DFT results

With r2SCAN molecular dynamics, we obtain for one impact of a neutral 25 eV Kr atom on GaN(0001) with three Cl for every four top Ga atoms (normal incidence, impact parameter 1.42 Å to Cl (1.8 Å above the top) and 0.16 Å to Ga (0.1 Å below the top), slab at 0 K) (remark: one trajectory, not a mean) a maximum depth d_max of Kr below the topmost host atom (negative above it) of -1.10 Å, a nearest approach of the impinging particle to any chlorine atom of 2.11 Å, a nearest approach of the impinging particle to any gallium atom of 1.88 Å, a nearest approach of the impinging particle to any nitrogen atom of 2.37 Å, a highest single-atom nitrogen recoil energy in the target of 0.50 eV and a highest single-atom gallium recoil energy in the target of 5.20 eV.